HSE06 ΔSCF gives an Al atom (bonded to 3 N at 1.81 to 1.82 Å; 2.4 Å from the defect's centre; 0.8 Å into the Al0.25Ga0.75N from the interface at the N face (000-1) of GaN) at an N vacancy (charge +3; 1.6 Å into the Al0.25Ga0.75N from the interface at the N face (000-1) of GaN) in a stack of fully strained Al<sub>0.25</sub>Ga<sub>0.75</sub>N on (0001) GaN (remark: atoms' shifts narrowly missed their lab check; one small model of the interface; the alloy is an ordered stand-in; the frozen core made Al's shifts 12% off in test molecules) an Al 2p binding energy shift referenced to the average in the interior of defect-free Al<sub>0.25</sub>Ga<sub>0.75</sub>N of 1.81 eV. r2SCAN ΔSCF on HSE06 geometries gives an Al atom (bonded to 5 O at 1.79 to 2.12 Å; bonded to the added O; 2.7 Å into the amorphous Al2O3 from the interface) at interstitial O (charge 0; 2.9 Å into the amorphous Al2O3 from the interface) in a stack of amorphous InGa<sub>3</sub>Zn<sub>2</sub>O<sub>8</sub> capped with amorphous Al<sub>2</sub>O<sub>3</sub> (remark: atoms' shifts narrowly missed their lab check; one small model of the interface; includes a wider rearrangement of the stack; the frozen core made Al's shifts 12% off in test molecules) an Al 2p core-level shift relative to the same atom in the defect-free structure of -0.06 eV. r2SCAN ΔSCF on HSE06 geometries predicts that an Al atom (bonded to 4 O at 1.73 to 1.84 Å and 1 F at 2.10 Å; bonded to the added F; 2.8 Å into the amorphous Al2SiO5 from the interface at the Ga face (0001) of GaN) at a Ga dangling bond (backed by three N) with added F (charge 0; 0.2 Å into the GaN from the interface at the Ga face (0001) of GaN) in a stack of Al<sub>2</sub>SiO<sub>5</sub>/GaN(0001) stack (remark: atoms' shifts narrowly missed their lab check; one small model of the interface; the frozen core made Al's shifts 12% off in test molecules) has an Al 2p core-level shift relative to the same atom in the defect-free structure of 0.09 eV. HSE06 ΔSCF predicts that an Al atom (bonded to 3 O at 1.72 to 1.80 Å and 1 Al at 2.75 Å; 1.6 Å from the defect's centre; 0.4 Å into the amorphous Al2O3 from the interface) at an O vacancy (charge 0; 1.2 Å into the amorphous Al2O3 from the interface) in a stack of amorphous In<sub>3</sub>GaZn<sub>2</sub>O<sub>8</sub> capped with amorphous Al<sub>2</sub>O<sub>3</sub> (remark: atoms' shifts narrowly missed their lab check; one small model of the interface; the frozen core made Al's shifts 12% off in test molecules) has an Al 2p CLS vs. mean BE inside defect-free a-Al<sub>2</sub>O<sub>3</sub> of -1.10 eV.